Formula & Space group & Case & Functional & Remark & Result \\
\hline
monoclinic ZrO2 & P21/c & Ge on Zr's site next to Y on Zr's site, in its lowest form at each charge & DD-r2SCAN & not checked against measurements & Ω$_{rel}$ for q = -1 with E$_F$ at the valence-band maximum 4.0 Å3; relaxation volume of the defect with charge -1, electron chemical potential at the CBM 3.6 Å3; change in formation energy per unit tensile biaxial strain in the (001) plane for charge state -1 with the Fermi level at the valence band maximum 61 meV/%; strain derivative of the defect formation energy under uniaxial tension along [100], charge state -1, Fermi level at the VBM -59 meV/% \\
zinc blende boron nitride & - & B-site C complexed with B-site C, lowest-energy structure taken separately for each charge & DD-r2SCAN & not checked against measurements & Ω$_{rel}$ at q = 0 2.5 Å3; minimum dE_f/dε over defect orientations for biaxial tensile strain in the (001) plane, charge state 0 -141 meV/%; largest (most positive or least negative) strain derivative of the formation energy among defect orientations, (001) biaxial tension, q = 0 -15 meV/%; dE_f/dε for uniaxial stress ∥ [110] (ε > 0 in tension, q = 0, min. over orientations) -100 meV/%; maximum ∂E$_{form}$/∂ε over orientations, uniaxial tension along [110] with lateral relaxation, charge state 0 85 meV/% \\
gallium nitride (GaN) & - & Ga-site Fe complexed with N-site F, lowest-energy structure taken separately for each charge & HSE06 & not checked against measurements & Ω$_{rel}$ for q = +2 with E$_F$ at the valence-band maximum 7.5 Å3; relaxation volume of the defect with charge +2, electron chemical potential at the CBM 19.7 Å3; change in formation energy per unit tensile biaxial strain in the (001) plane for charge state +2 with the Fermi level at the valence band maximum -203 meV/%; rate of change of the formation energy with uniaxial-stress tensile strain along [100], q = +2, Fermi energy at the valence band edge, lowest value over orientations -70 meV/%; strain coefficient of the formation energy (tension positive) for uniaxial loading along [100] with free lateral relaxation, most positive over orientations, charge +2, Fermi level at E$_V$ -66 meV/% \\
4H-silicon carbide & - & C vacancy defect complexed with Si-site Sc, lowest-energy structure taken separately for each charge & HSE06 & the spin is unsure; not checked against measurements & Ω$_{rel}$ for q = -1 with E$_F$ at the valence-band maximum 4.7 Å3; relaxation volume of the defect with charge -1, electron chemical potential at the CBM 4.3 Å3; change in formation energy per unit tensile biaxial strain in the (001) plane for charge state -1 with the Fermi level at the valence band maximum 22 meV/%; rate of change of the formation energy with uniaxial-stress tensile strain along [100], q = -1, Fermi energy at the valence band edge, lowest value over orientations -36 meV/%; strain coefficient of the formation energy (tension positive) for uniaxial loading along [100] with free lateral relaxation, most positive over orientations, charge -1, Fermi level at E$_V$ 99 meV/% \\
diamond cubic Si & Fd-3m & Se on Si's site next to interstitial O, in its lowest form at each charge & DD-r2SCAN & - & Ω$_{rel}$ for q = +2 with E$_F$ at the valence-band maximum 16.8 Å3; relaxation volume of the defect with charge +2, electron chemical potential at the CBM 11.4 Å3; lower bound over defect orientations of the formation energy change per unit tensile biaxial strain in the (001) plane, charge +2, Fermi level at VBM -134 meV/%; maximum dE_f/dε over defect orientations for biaxial tensile strain in the (001) plane, q = +2, E$_F$ at the VBM -126 meV/%; rate of change of the formation energy with uniaxial-stress tensile strain along [110], q = +2, Fermi energy at the valence band edge, lowest value over orientations -116 meV/%; strain coefficient of the formation energy (tension positive) for uniaxial loading along [110] with free lateral relaxation, most positive over orientations, charge +2, Fermi level at E$_V$ -9 meV/% \\
β-gallium(III) oxide & C2/m & Ga-site Zn complexed with O-site N, lowest-energy structure taken separately for each charge & DD-r2SCAN & the pair may not be bound; not checked against measurements & Ω$_{rel}$ for q = -2 with E$_F$ at the valence-band maximum 8.7 Å3; relaxation volume of the defect with charge -2, electron chemical potential at the CBM -5.6 Å3; change in formation energy per unit tensile biaxial strain in the (001) plane for charge state -2 with the Fermi level at the valence band maximum -185 meV/%; strain derivative of the defect formation energy under uniaxial tension along [100], charge state -2, Fermi level at the VBM -48 meV/% \\
hafnium silicate (HfSiO$_4$) & I4$_1$/amd & Hf-site Y complexed with Si-site P, lowest-energy structure taken separately for each charge & HSE06 & not checked against measurements & Ω$_{rel}$ at q = 0 6.7 Å3; slope of the defect formation energy versus biaxial strain in the (001) plane (tensile positive) for charge state 0 -181 meV/%; strain coefficient of the formation energy for uniaxial stress along [100], tension positive, charge state q = 0 -86 meV/% \\
gallium arsenide (GaAs) & - & Ga-site Re, lowest-energy structure taken separately for each charge & DD-r2SCAN & - & Ω$_{rel}$ at q = 0 -0.6 Å3; slope of the defect formation energy versus biaxial strain in the (001) plane (tensile positive) for charge state 0 3 meV/%; strain coefficient of the formation energy for uniaxial stress along [110], tension positive, charge state q = 0 2 meV/% \\
alpha-quartz germania & - & Ge-site Y complexed with O-site F, lowest-energy structure taken separately for each charge & r²SCAN & not checked against measurements & Ω$_{rel}$ for q = -2 with E$_F$ at the valence-band maximum 22.4 Å3; relaxation volume of the defect with charge -2, electron chemical potential at the CBM 9.1 Å3; change in formation energy per unit tensile biaxial strain in the (001) plane for charge state -2 with the Fermi level at the valence band maximum -110 meV/%; rate of change of the formation energy with uniaxial-stress tensile strain along [100], q = -2, Fermi energy at the valence band edge, lowest value over orientations -65 meV/%; strain coefficient of the formation energy (tension positive) for uniaxial loading along [100] with free lateral relaxation, most positive over orientations, charge -2, Fermi level at E$_V$ -6 meV/% \\
wurtzite AlN & P63mc & Ge on Al's site next to Ge on Al's site, in its lowest form at each charge & HSE06 & not checked against measurements & Ω$_{rel}$ at q = 0 8.9 Å3; slope of the defect formation energy versus biaxial strain in the (001) plane (tensile positive) for charge state 0 -28 meV/%; dE_f/dε for uniaxial stress ∥ [100] (ε > 0 in tension, q = 0, min. over orientations) -14 meV/%; maximum ∂E$_{form}$/∂ε over orientations, uniaxial tension along [100] with lateral relaxation, charge state 0 -2 meV/% \\
ordered Hf$_{0.5}$Zr$_{0.5}$O$_2$ & Pc & O vacancy defect complexed with Hf-site Sc, ordered alloy, lowest-energy configuration for each charge state & r²SCAN & not checked against measurements & Ω$_{rel}$ for q = -1 with E$_F$ at the valence-band maximum -1.3 Å3; relaxation volume of the defect with charge -1, electron chemical potential at the CBM -3.4 Å3; change in formation energy per unit tensile biaxial strain in the (001) plane for charge state -1 with the Fermi level at the valence band maximum 6 meV/%; strain derivative of the defect formation energy under uniaxial tension along [100], charge state -1, Fermi level at the VBM 28 meV/% \\
cubic Sc2O3 & Ia-3 & Al on Sc's site next to interstitial H, in its lowest form at each charge & DD-r2SCAN & not checked against measurements & Ω$_{rel}$ for q = +1 with E$_F$ at the valence-band maximum -6.0 Å3; relaxation volume of the defect with charge +1, electron chemical potential at the CBM -4.7 Å3; lower bound over defect orientations of the formation energy change per unit tensile biaxial strain in the (001) plane, charge +1, Fermi level at VBM 54 meV/%; maximum dE_f/dε over defect orientations for biaxial tensile strain in the (001) plane, q = +1, E$_F$ at the VBM 114 meV/%; rate of change of the formation energy with uniaxial-stress tensile strain along [110], q = +1, Fermi energy at the valence band edge, lowest value over orientations 5 meV/%; strain coefficient of the formation energy (tension positive) for uniaxial loading along [110] with free lateral relaxation, most positive over orientations, charge +1, Fermi level at E$_V$ 48 meV/% \\